First-principles data

Task: estimate the r2SCAN meta-GGA result for the (11-20) face of yttrium palladium boride YPd2B [P6222].
Answer: work function 3.74 eV

Task: estimate the r2SCAN+rVV10 result for the (001) face of barium platinum arsenide BaPtAs2 [Cmcm].
Answer: work function 3.50 eV